DFT results

| Compound | Case | Functional | Remark | min. Ni-Si bond distance [Å] | Largest bonded Ni–Si distance [Å] | Substrate–adsorbate bond distance d(Ni–Al) [Å] |
|---|---|---|---|---|---|---|
| bare NiSi(010), in the setting Pnma, whose b is the shortest axis | surface Ni atom (bonded to 5 Si, and to Al of the adsorbate; 0.1 Å below the adsorbate-free surface's top heavy atom) beside reacted AlMe3 (split into C2H6Al (on Ni and Si) and CH3 (on Si)), coverage 0.89 per nm² | r2SCAN+rVV10 | the thin slab distorts; the surface is metastable, as it has a lower form; other products may be lower | 2.26 | 2.52 | 2.55 |